r2SCAN+rVV10 predicts that orthorhombic Ti₅Si (space group #65) has a mean atomic volume of 16 Å3/atom.

r2SCAN+rVV10 predicts that monoclinic FeBi₂F₈ (space group #12) has a mean atomic volume of 14 Å3/atom.

DFT-PBEsol predicts that orthorhombic Nb₆Ta₅Ti (space group #71) has a mean atomic volume of 17 Å3/atom.

DFT-PBEsol predicts that tetragonal Sc₂SbTe (space group #123) has a mean atomic volume of 24 Å3/atom.

PET-MAD-S 1.6 (machine-learned potential) predicts that monoclinic IrSnSe (space group #14) has a mean atomic volume of 20 Å3/atom.

PET-MAD-S 1.6 (machine-learned potential) gives InBNP (space group Cm) a mean atomic volume of 16 Å3/atom.

DFT-PBEsol predicts that orthorhombic Mg₃Y₂Co₂ (space group #65) has a mean atomic volume of 21 Å3/atom.

SevenNet-l3i5+D3(BJ) (machine-learned potential) gives trigonal Li₂SnF₆ (space group #150) a mean atomic volume of 12 Å3/atom.

SevenNet-l3i5 (machine-learned potential) predicts that monoclinic BaI₂O₆ (space group #15) (remark: doubtful: it relaxed to a cell whose proportions differ from the given one's by over 8%) has a mean atomic volume of 20 Å3/atom.

PET-OMat-S (machine-learned potential) gives triclinic Co₈Al₃Si₅ (space group #1) a mean atomic volume of 11 Å3/atom.

DFT-PBEsol gives tetragonal BeCd₄S₅ (space group #82) a mean atomic volume of 22 Å3/atom.

PET-OMat-S (machine-learned potential) predicts that TaW2Mo (space group P4mm) has a mean atomic volume of 17 Å3/atom.

MACE-MPA-0 (machine-learned potential) predicts that monoclinic ZnSiP₂ (space group #5) has a mean atomic volume of 20 Å3/atom.

PET-OMAD-S (machine-learned potential) gives orthorhombic LaAu₂ (space group #74) (remark: doubtful: it relaxed to a cell whose proportions differ from the given one's by over 8%) a mean atomic volume of 23 Å3/atom.

DFT-HSE06 gives Rb2SrSn2Se4 (space group C2/m) a mean atomic volume of 34 Å3/atom.

DFT-PBEsol predicts that monoclinic Na₅AuCl₄ (space group #12) has a mean atomic volume of 23 Å3/atom.